Simulation summary

We ran HISS on an As dangling bond (backed by one As, one Ga and one In) with added Cl near the interface of Al2O3 on As-terminated In0.5Ga0.5As(001) (1.3 Å into the In0.5Ga0.5As from interface 2, the lower As-terminated (001) face of In0.5Ga0.5As against Al2O3) (remark: one site in one model; a lower structure may be missing; the passivant doesn't stay bonded at the defect; the defect moves or rebonds away from this site; the same calculation in HSE06 missed its lab check) and found that its (-1/-2) charge transition level above the VBM of In<sub>0.5</sub>Ga<sub>0.5</sub>As is 0.66 eV.